Calculated properties

* β-Si₃N₄(0001) slab terminated by 6.0 NH₂ and 6.0 NH per square nanometer of surface, C atom (in a molecule with no bond to the surface; bonded to 2 H, O and C; one of 3 alike) of intact adsorbed (3-aminopropyl)triethoxysilane, coverage 0.67 per nm²: r2SCAN ΔSCF on r2SCAN+rVV10 geometries (remark: its lab check passed, but had no case like this) C 1s BE (vs. E_vac of the adsorbate-free surface, one-point calibration to experiment) 291.09 eV
* surface-hydroxylated (0001) α-Al₂O₃ (areal density of bridging OH = 15.3 nm⁻²), C atom (bonded to H, O and 2 C; one of 3 alike) of intact adsorbed Al(OiPr)3, coverage 0.73 per nm²: r2SCAN ΔSCF on r2SCAN+rVV10 geometries (remark: its lab check passed, but had no case like this) C 1s BE (vs. E_vac of the adsorbate-free surface, one-point calibration to experiment) 290.86 eV
* silylated SiO₂ (α-cristobalite, (101) face) with 2.4 –OSi(CH₃)₃ and 2.4 residual OH per nm², surface C atom (bonded to 3 H, and to C of the adsorbate; 0.1 Å below the adsorbate-free surface's top heavy atom) beside reacted COS (turned into C2H3OS (with CH3 from the slab, on Si)), coverage 0.61 per nm²: r2SCAN ΔSCF on r2SCAN+rVV10 geometries (remark: its lab check passed, but had no case like this; one of several forms of this termination; other products may be lower) C 1s BE (vs. E_vac of the adsorbate-free surface, one-point calibration to experiment) 290.02 eV
* hydroxylated monoclinic HfO₂(1̄11) surface (2.3 terminal OH/nm², 2.3 bridging OH/nm²), C atom (bonded to 3 H and Al) of intact adsorbed AlMeCl2, coverage 0.76 per nm²: r2SCAN ΔSCF on r2SCAN+rVV10 geometries (remark: its lab check passed, but had no case like this; a bond of the surface opens) C 1s BE (vs. E_vac of the adsorbate-free surface, one-point calibration to experiment) 287.77 eV
* (0001) face of ruthenium with 25% of its hcp hollows filled by oxygen in a 2×2 superstructure, C atom (bonded to H and 2 C, and to Ru of the surface; C-C 1.44 to 1.45 Å, C-surface Ru 2.40 Å) of intact adsorbed CpH, coverage 0.99 per nm²: PBEsol ΔSCF on r2SCAN+rVV10 geometries (remark: its lab check passed, but had no case like this; a bond of the surface opens) C 1s core-level binding energy (CLBE, Fermi-level reference, aligned to one measured peak) 284.42 eV